{"compound": "hydroxylated β-Ga2O3(010), with 5.8 terminal OH and 5.8 bridging OH per nm²", "system": "O atom (in CH3O; bonded to C, and to Ga of the surface; accepting an H bond from O) of the adsorbed product of the step OH* + MeOH → OMe* + H2O, coverage 0.73 per nm²", "method": "r2SCAN ΔSCF on r2SCAN+rVV10 geometries", "remark": "not checked against measurements; the product may have lower forms", "O 1s BE shift from O bonded to H and C in methanol vapor [eV]": -2.90, "initial-state part of the O 1s shift (relative to O bonded to H and C in gaseous MeOH) [eV]": -0.31, "final-state (screening) part of the O 1s shift (relative to O bonded to H and C in gaseous MeOH) [eV]": -2.59}
{"compound": "amorphous InGaZnO_x (In/Ga/Zn molar ratio 4/2/3)", "system": "O atom (neighbours Ga at 2.04 Å (which has 5 O), Zn at 2.06 Å (4 O), In at 2.11 Å (4 O), In at 2.26 Å (6 O); 2.77 Å from the defect) at an O vacancy (charge +2; the missing O was bonded to 1 In, 1 Ga and 1 Zn; nearest metals In at 2.3 Å, Zn at 2.7 Å, Zn at 2.7 Å, Ga at 3.2 Å and Ga at 3.4 Å)", "method": "HSE06 ΔSCF on r2SCAN geometries", "remark": "not checked against measurements; a learned potential made the glass; includes a lasting rearrangement of the glass; without the cell's charged background, about 0.2 eV higher per unit of positive charge", "E_B(O 1s) − ⟨E_B(O 1s, defect-free film)⟩ [eV]": 0.16}
{"compound": "α-cristobalite SiO2(101) with 4.9 Cl per nm²", "system": "O atom (in O3; bonded to O, and to Si of the surface) of reacted O3 (turned into ClO3 (with Cl from the slab, on Si)), coverage 0.61 per nm²", "method": "HSE06 ΔSCF on r2SCAN+rVV10 geometries", "remark": "not checked against measurements; other products may be lower; less sure, as electrons probably drifted into a level that the hole pulls down", "O 1s core-electron binding energy shift (ΔCEBE) relative to O bound to O in an isolated O3 molecule [eV]": -3.26}
{"compound": "HfO2 on Si(001) with an interfacial SiO2 layer", "system": "O atom (bonded to 2 Si at 1.64 to 1.68 Å with an angle of 140°; 5.8 Å from the defect's centre; 0.1 Å into the Si from the Si/SiO2 interface at the channel's upper face) at interstitial H (charge -1; 1.4 Å into the amorphous SiO2 from the Si/SiO2 interface at the channel's upper face) in a stack", "method": "r2SCAN ΔSCF on HSE06 geometries", "remark": "atoms' shifts narrowly missed their lab check; one small model of the interface", "defect-induced shift in the O 1s binding energy of the same atom [eV]": -0.37}